isolated neutral B–Pb diatomic system, b = 0 trajectory on the lowest electronic state found, as a function of relative translational energy by scalar-relativistic ωB97M-V (remark: not checked against measurements; lacks spin-orbit coupling, which matters here) → distance of closest approach at 1 eV 1.687 angstrom, distance of closest approach at 3 eV 1.581 angstrom, distance of closest approach at 10 eV 1.382 angstrom, distance of closest approach at 30 eV 1.146 angstrom, distance of closest approach at 100 eV 0.874 angstrom
a-Ga2O3, O atom (of a hydroxyl; neighbours Ga at 1.90 Å (which has 5 O), Ga at 2.01 Å (6 O); H at 0.969 Å; 0.97 Å from the defect) at interstitial H (charge +1; as a hydroxyl; nearest metals Ga at 2.3 Å, Ga at 2.6 Å, Ga at 2.7 Å, Ga at 2.8 Å and Ga at 2.9 Å) by r2SCAN ΔSCF (remark: a learned potential made the glass; includes a lasting rearrangement of the glass; without the cell's charged background, about 0.2 eV higher per unit of positive charge) → core-electron binding energy shift ΔCEBE of O 1s from the O mean in the defect-free film 1.39 eV
antipolar orthorhombic (Pbca) ZrO2 with Ga on 6.25% of the cation sites and compensating vacancies on 1.56% of the O sites, stress-free, one quasi-random Zr30Ga2O63 cell by HSE06 on r2SCAN+rVV10 geometries (remark: not checked against measurements) → HOMO energy relative to the polar Pca2_1 phase, anion-aligned -0.02 eV, conduction-band offset relative to the polar Pca21 phase (anion-aligned) 0.04 eV
InGaZnO4 (amorphous, quench rate = 270 K/ps), Ga atom (bonded to 5 O; 3.61 Å from the defect) at interstitial H (charge -1; as a hydroxyl; nearest metals Ga at 2.2 Å, In at 2.6 Å, In at 2.6 Å, Zn at 2.9 Å and In at 3.4 Å) by r²SCAN (remark: not checked against measurements; a learned potential made the glass; it may ionize in a larger cell; metals trap two of the electrons, and in HSE06 such forms are almost never as stable as charge +1; without the cell's charged background, about 0.2 eV higher per unit of positive charge; with the core hole its sign may differ) → initial-state gallium 1s core-electron binding energy minus its mean value in the film without defects 0.58 eV, Ga 1s binding energy shift in the initial-state approximation, relative to the same atom without the defect 0.00 eV
atomic F adsorbed on AlN(10-10), with one F on each top Al and one H on each top N, coverage 1.08 per nm² by ωB97M-V//r2SCAN+rVV10 (remark: not checked against measurements; a bond of the surface opens) → adsorption energy E_ads (negative = exothermic) -1.59 eV, adsorption energy using one-half the total energy of free F2 as the zero -0.77 eV
magnesium-doped Hf0.5Zr0.5O2 in the polar Pca2_1 phase, Mg on 3.12% of cation sites with compensating V_O on 1.56% of O sites, εxx = εyy = +3% referred to the polar phase's (111) plane, this phase's own lowest-energy orientation, one SQS realization, Zr16Hf15MgO63 by r2SCAN+rVV10 → mean Bader charge on Mg atoms 1.77 e, mean Bader charge on Hf atoms 2.73 e, mean Bader charge on Zr atoms 2.69 e, mean Bader charge on O atoms -1.36 e
polar orthorhombic (Pca21) ZrO2 with Ba on 3.12% of the cation sites and compensating vacancies on 1.56% of the O sites, clamped to the polar phase's (111) plane at -1% biaxial strain, in its own lowest orientation, one quasi-random Zr31BaO63 cell by r²SCAN (remark: not checked against measurements) → shortest lattice parameter of the pseudocubic cell 5.056 angstrom, intermediate pseudocubic lattice parameter 5.105 angstrom, length of the longest pseudocubic cell edge 5.283 angstrom
isolated neutral He–V diatomic system, pair energy minus the sum of the isolated-atom energies, lowest state found by scalar-relativistic PBE0 (remark: not checked against measurements) → V(r = 1.2 Å) 4.905 eV, V(r = 1.3 Å) 2.984 eV, V(r = 1.4 Å) 1.809 eV, V(r = 1.5 Å) 1.106 eV, V(r = 1.6 Å) 0.693 eV, V(r = 1.8 Å) 0.320 eV
reaction Ta(N(CH3)2)5(g) + 4 SiH3Cl(g) → TaSi2(s) + 2 SiH2Cl2(g) + 5 CH3NCH2(g) + 13/2 H2(g) by r2SCAN+rVV10//rev-vdW-DF2 (remark: this method missed its lab check, putting depositions too far uphill) → reaction energy without zero-point or thermal corrections 5.84 eV, reaction free energy ΔG(T = 200 °C, pi = 1 bar for each gas) -0.76 eV, reaction free energy ΔG(T = 300 °C, pi = 1 bar for each gas) -1.93 eV, reaction free energy ΔG(T = 400 °C, pi = 1 bar for each gas) -3.11 eV
aqueous reaction with reactants HOCl and GeH2(GeH3)2 and products HCl and GeH(OH)(GeH3)2, un-ionized molecules at 1 M in pure water, without explicit solvation by DLPNO-CCSD(T)/CBS//B3LYP-D4 plus ωB97M-V/SMD solvation (remark: checked against only a few measurements) → change in Gibbs energy on reaction at 25 °C -270.2 kJ mol⁻¹
Cl-covered Si(001)-2×1, reaction GeH4(g) + Cl* → H* + GeH3Cl(g) (exchange with a surface group; the two bonds swap partners) at a surface Si atom, 2.36 nm² cell by rev-vdW-DF2//r2SCAN+rVV10 (remark: not checked against measurements) → transition-state energy relative to the adsorbed state 1.50 eV, ETS relative to separated reactants 1.39 eV, reverse activation energy from the adsorbed products 1.12 eV, overall energy barrier including desorption (largest rise from any state to a later one) 1.50 eV
W (Im-3m), randomly placed Al atoms on W sites, 12.0 per 100 lattice sites by LDA on PBEsol geometries → density of states at the Fermi level 0.49 states/(eV atom)
loss of OH from ZrCl(OH)3 to give ZrCl(OH)2 in the gas phase by CCSD(T)//ωB97X-D3(BJ) (remark: not checked against measurements) → dissociation energy at 0 K 5.43 eV
initially clean monoclinic HfO2(-111) with 6.9 HBr per nm² adsorbed, cell area 1.31 nm² by r2SCAN+rVV10 (remark: a rebuilt layer, which a real surface needn't reach; from a provisional projection) → baseline mean ICOHP per surviving Hf–O back bond, prior to modification, surface Hf that goes on to bond 1 added Br -4.30 eV, bond-averaged ICOHP for intact back bonds from surface Hf with 1 added Br to neighboring O, after modification -4.49 eV
Pd (Fm-3m), H in an interstitial position (H_{i}), p(H2) = 1 bar, compound formation neglected by r2SCAN+rVV10 on rescaled r2SCAN geometries (remark: run without spin, though r2SCAN would give the crystal moments; beyond the dilute limit, so only a formal value) → log₁₀ solubility of H (H/host atomic ratio) at 100 °C 0.4, log₁₀ solubility of H (H/host atomic ratio) at 400 °C -0.7, log₁₀ solubility of H (H/host atomic ratio) at 800 °C -1.2
otherwise H-covered Si(001)-2×1, with its top three layers of Ge, reaction Cl* + H* → HCl(g) (recombinative desorption) at the two atoms of one dimer (Ge-Cl and Ge-H), 2.36 nm² cell by transition-state theory on r2SCAN+rVV10 (remark: this method missed its lab check on barriers; the products lie above the transition state) → log10 k (k in s⁻¹) at 400 °C 0.0, log10 k (k in s⁻¹) at 600 °C 3.0, log10 k (k in s⁻¹) at 800 °C 4.9, log10 k (k in s⁻¹) at 1000 °C 6.2